Calculations on Nb(W) in scheelite calcium wolframate with r²SCAN with HSE06 band edges (remark: further charges may be stable) yield a zero-phonon transition energy for electron capture by the q = 0 defect of 4.20 eV, a lattice reorganization energy λ (e⁻ capture, initial q = 0) of 1.25 eV, a ⟨ħω⟩ (e⁻ capture, initial q = 0) of 55 meV, a HR factor S, lower limit (e⁻ capture, charge state 0) of 22.6, a classical CC-diagram barrier to nonradiative electron trapping by a defect of charge 0 of 1.75 eV and an emission peak energy for radiative electron capture in charge state 0 of 2.96 eV.
With r²SCAN+rVV10, we obtain for the B2 Ba1 S4 (0001) surface in R-3c (terminated by Ba over 3 S) an outward displacement of the outermost Ba atoms relative to the slab centre of -1.80 Å.